Computed values

Task: estimate the r²SCAN+rVV10 result for orthorhombic BaCdS$_2$ (barium cadmium sulfide) in Pnma.
Answer: enthalpy of formation -1.63 eV per atom

Task: estimate the r²SCAN, against HSE06's band edges result for Cu at an interstitial site in monoclinic Ca$_6$Ge$_2$O in P2$_1$/c.
Answer: depth of the donor charge transition level from the CBM 0.22 eV, defect acceptor level above the valence band edge 0.67 eV and trap depth of the deepest defect level, relative to the nearest band edge 0.22 eV

Q: What does r2SCAN meta-GGA give for zircon-type GdVO$_4$?
A: The elongation of the equilibrium crystal shape is 1.76, the flatness of the Wulff polyhedron is 1, the surface area fraction of the dominant form on the equilibrium crystal shape is 66 %, the mean specific surface energy of the Wulff polyhedron is 0.76 J m⁻², the 5 nm particle formation energy is -3.158 eV per atom and the sphericity Ψ of the equilibrium particle shape is 0.84.

Task: estimate the r²SCAN+rVV10 result for Ag4SnSe5 in P-1.
Answer: D$_{calc}$ 6.51 g/cm^3, energy above the convex hull of competing phases 56 meV per atom, cohesive energy E$_c$ 3.12 eV per atom and total density of states (TDOS) at E$_F$ 0.22 per eV per atom

Q: What does r²SCAN+rVV10 give for the (110) face of cubic MgS (magnesium sulfide) in F$\bar{4}$3m (atoms: as cut)?
A: The VBM depth below vacuum (semi-local functional) is 5.73 eV and the semilocal electron affinity χ = E$_{vac}$ − E$_C$ is 1.61 eV.

Q: What does r2SCAN meta-GGA give for ZnBeSi2N4 in Pc (no spin)?
A: The enthalpy of formation is -1.15 eV per atom.

Q: What does r2SCAN meta-GGA give for Y3Ge5 in P-62c?
A: The compression modulus is 82 GPa.

Task: estimate the HSE06 hybrid DFT result for rhombohedral Ba$_6$Lu$_2$W$_3$O$_{18}$ (barium lutetium tungsten oxide) in R$\bar{3}$m.
Answer: magnetic moment per atom 0.00 μB per atom

Q: What does r²SCAN+rVV10 give for monoclinic GaAlSe$_3$ (gallium aluminum selenide) in Cc?
A: The compression modulus is 38 GPa.

Task: estimate the r2SCAN meta-GGA result for the (210) face of orthorhombic NaCuTiS$_3$ (sodium copper titanium sulfide) in Pnma.
Answer: E$_{surf}$ 0.41 J m⁻²

Task: estimate the r²SCAN+rVV10 result for monoclinic Nb$_5$Te (niobium telluride) in P2/m (no spin).
Answer: enthalpy of formation -0.12 eV per atom

Task: estimate the r²SCAN+rVV10 result for the (0001) surface plane of K2 O8 Rb1 Sc1 V2 in P-3m1 (atoms: as cut).
Answer: VBM depth below vacuum (semi-local functional) 6.10 eV and semilocal electron affinity χ = E$_{vac}$ − E$_C$ 2.58 eV

Q: What does r2SCAN meta-GGA give for the (100) face of monoclinic intermetallic Mn$_5$Ga$_6$ in C2/m?
A: The adsorption energy of intact H$_2$O (r²SCAN) is -0.42 eV.

Q: What does r2SCAN meta-GGA give for NiAs-type FeSb?
A: The volume per atom is 18.6 Å^3/atom.

Q: What does r2SCAN meta-GGA give for Cs3Ag3Bi2 in R-3m?
A: The G is 6 GPa and the elastic modulus (E) is 17 GPa.

Task: estimate the r2SCAN meta-GGA result for the (10$\bar{1}$1) face of AlB2-type MnB$_2$ in P6/mmm (remark: on (10−11), O next to Mn, H to B and Mn).
Answer: r2SCAN activation energy for dissociation of adsorbed H$_2$O 1.01 eV, energy barrier for dissociating gaseous H$_2$O on the surface (r²SCAN) 0.73 eV and E$_{TS}$ for H$_2$O dissociation in r2SCAN 0.731 eV